DFT results

r2SCAN+U predicts that a CuRhO2(10-10) slab [#194] has an E_surf of 1.2 J/m2.